## zinc-blende GaAs (F-43m), vanadium (V, which isn't a vacancy) on Ga's site, charge 0, spin 1, about Td symmetry, nucleus: V with 4 As at 2.47 Å, part of the defect and with the most spin
HSE06 results
remark: transition-metal guests' couplings missed their lab check; the orbital term is left out, and may be large
⁵¹V isotropic HFCC: -53.6 MHz
dipolar ⁵¹V hyperfine coupling T (A∥ = a_iso + 2T): 0.00 MHz

## 3C-silicon carbide, Si-site vanadium, 3C polytype, charge 0, spin 1/2, about D2d symmetry, nucleus: V with 4 C at 1.96 Å, part of the defect and with the most spin
HSE06 results
remark: transition-metal guests' couplings missed their lab check; the orbital term is left out, and may be large
⁵¹V isotropic HFCC: -61.2 MHz
dipolar ⁵¹V hyperfine coupling T (A∥ = a_iso + 2T): -94.2 MHz